| compound | system | functional | remark | result |
|---|---|---|---|---|
| BH₂ adsorbed on B-precovered Ir(211) with 3.7 B atoms per nm² | 1.09 nm² cell | RPBE//rev-vdW-DF2 | the same calculation in rev-vdW-DF2 missed its lab check on clean surfaces; an adsorbed state may be short-lived | E_form using BH₃ gas and H₂ gas as references -1.80 eV; shift in adsorption energy vs. the clean surface (positive if weaker) 0.21 eV |
| bare Ge(100), with buckled dimers (p(2×2)) | O atom (bonded to C and Si; one of 3 alike) of intact adsorbed Si(OEt)4, coverage 0.78 per nm² | HSE06 ΔSCF on r2SCAN+rVV10 geometries | not checked against measurements | O 1s core-level shift relative to O bonded to C and Si in gas-phase TEOS 0.06 eV |